Formula  Case  Functional  Remark  Result
thermal ALD of Al3Ta on Al-terminated Al3Ta(110) from TaBr5, then Al(CH3)2Cl, then H2  doses: 10 Pa for 2 s then 100 Pa for 10 s then 100 Pa for 10 s, with 5 s purges  a mean-field microkinetic model on RPBE//rev-vdW-DF2 (worse than guessing on published processes)  this model missed its lab check; saturation is unsure, as dense layers rebuild the surface; the cycles deposit an excess of the co-reactant's metal, with solid C favoured; the co-reactant alone keeps depositing its own metal  net growth per cycle (GPC) of Al at 400 °C 85 atoms/nm²; net growth per cycle (GPC) of Ta at 400 °C 0.045 atoms/nm²
thermal ALD of NiAl on Al-terminated NiAl(100) from Ni(dmap)2, then AlH3(N(CH3)3)  doses: 10 Pa for 2 s then 100 Pa for 10 s, with 5 s purges, dmap: 1-dimethylamino-2-propoxide  a mean-field microkinetic model on optB88-vdW//rev-vdW-DF2 (worse than guessing on published processes)  this model missed its lab check; growth from the precursor alone may be false; the precursor already loosens a ligand as it lands; the model has no sink for the precursor's carbon, so any that stays limits growth; saturation is unsure, as dense layers rebuild the surface; unlimited, CVD-like growth from an endless supply of gas, off the film's composition, with solid C favoured; the amount may depend on the film's assumed reach; the co-reactant alone keeps depositing its own metal  net growth per cycle (GPC) of Al at 100 °C 1200 atoms/nm²; net growth per cycle (GPC) of Ni at 100 °C 29 atoms/nm²